TiNb2TaC4 (P4/mmm), neutral C vacancy defect (VC) (next to 4 Nb and 2 Ta), 32-site supercell; DFT-r2SCAN; avg. 1NN radial relaxation around the defect (+ outward, − inward): 0.108 Å; maximum change in position of a host atom: 0.117 Å
HfTi3Ni4Si4 (P-43m), neutral Ni-on-Si antisite defect (NiSi) (site 2 of 2), 24-site supercell; DFT-r2SCAN; avg. 1NN radial relaxation around the defect (+ outward, − inward): 0.063 Å; maximum change in position of a host atom: 0.068 Å